| Formula | Space group | Case | Method | Remark | Result |
|---|---|---|---|---|---|
| Co2Ga2Se5 | P-3m1 | on the lattice of Mn2Ga2Se5 | r2SCAN+rVV10 | doubtful | spin polarization near the Fermi level 67.86 % |
| Ni2Cu4Al | R3m | - | HSE03 | doubtful | spin polarization near the Fermi level -13.61 % |
| UCo2 | Fd-3m | - | optB86b-vdW | - | spin polarization near the Fermi level 26.44 %; largest local spin magnetic moment μ_spin 0.872 μB |
| trigonal RbCuScF6 | P312 | - | GGA-PBEsol | - | spin polarization near the Fermi level -100 %; largest local spin magnetic moment μ_spin 0.746 μB |
| Sc2Fe7 | C2/m | - | GGA-PBEsol | - | spin polarization near the Fermi level 11.68 %; largest local spin magnetic moment μ_spin 2.236 μB |
| tetragonal FeRu5Si4 | P4/mmm | - | optB88-vdW | not the ground state | spin polarization near the Fermi level -8.07 %; largest local spin magnetic moment μ_spin 2.905 μB |
| hexagonal FeIr3 | P6_3/mmc | on the lattice of MoIr3 | GGA-PBEsol | - | spin polarization near the Fermi level 50.99 %; largest local spin magnetic moment μ_spin 2.647 μB |
| LaCuSb2O7Cl | P4/mmm | - | WC | - | spin polarization near the Fermi level -24.77 %; largest local spin magnetic moment μ_spin 0.513 μB |
| monoclinic NiAgF4 | C2/m | on the lattice of PdAgF4 | r²SCAN | - | spin polarization near the Fermi level 70.07 %; largest local spin magnetic moment μ_spin 1.530 μB |
| tetragonal TiMnTe8 | P422 | - | GGA-PBEsol | doubtful | spin polarization near the Fermi level 31.31 % |
| tetragonal Cr5AlSi4 | P4/mmm | - | GGA-PBEsol | doubtful | spin polarization near the Fermi level 4.07 % |
| tetragonal Cr4InGa | P4/nmm | - | r2SCAN+rVV10 | doubtful | spin polarization near the Fermi level -2.14 %; largest local spin magnetic moment μ_spin 3.056 μB |
| cubic Ba2RhZnSe6 | Fm-3m | - | HSE | - | spin polarization near the Fermi level -78.93 %; largest local spin magnetic moment μ_spin 0.326 μB |
| La2NiO4 | I4/mmm | +5.4% shear strain between [100] and [001] | r²SCAN | not the ground state; doubtful | spin polarization near the Fermi level 35.97 % |
| hexagonal YRu3AlSb | P-6m2 | - | revTPSS | - | spin polarization near the Fermi level -4.36 %; largest local spin magnetic moment μ_spin 0.246 μB |
| rhombohedral Mn2NiMoO6 | R3 | at 2 GPa | r²SCAN | doubtful: the average over energy may be far from the value at the Fermi level itself, and can even change the other way | spin polarization near the Fermi level -97.06 % |